First-principles data

AlNa5O4 [Pbca, No. 61] by r²SCAN → mean Bader atomic volume of sodium 9.0 Å^3, mean Bader atomic volume of aluminum 3.6 Å^3, mean Bader atomic volume of oxygen 20.8 Å^3
Ac2MgHfS6 [P21/c] by r²SCAN → mean Bader atomic volume of magnesium 5.6 Å^3, mean Bader atomic volume of actinium 24.1 Å^3, mean Bader atomic volume of hafnium 12.1 Å^3, mean Bader atomic volume of sulfur 28.6 Å^3